crystal	space group	case	theory	result
(101)-oriented MgZrN₂ surface	I4₁/amd	4.0 Å film	TM	E_vac − E_CBM 2.41 eV
Li₃Ag₂O₄	C2/m	-	MACE-MPA-0 (machine-learned potential)	formation enthalpy -1.12 eV atom⁻¹